DFT results

amorphous InGaZnO4 of low density (5.24 g/cm³), Ga atom (neighbours O at 1.83, 1.84 and 1.86 Å; H at 1.63 Å; nearest metal Zn at 3.10 Å; 1.63 Å from the defect) at an O vacancy holding one H (charge -1; as H on metal; the missing O was bonded to 1 In, 1 Ga and 1 Zn; nearest metals Zn at 1.6 Å, Ga at 2.1 Å, In at 2.7 Å, In at 3.6 Å and In at 3.7 Å) | HSE06 on r2SCAN geometries (remark: such values missed their lab check; a learned potential made the glass; metals trap two of the electrons, and in HSE06 such forms are almost never as stable as charge +1; includes a lasting rearrangement of the glass) | quadrupole coupling C_Q of ⁷¹Ga: 9.3 MHz | field-gradient asymmetry η: 0.73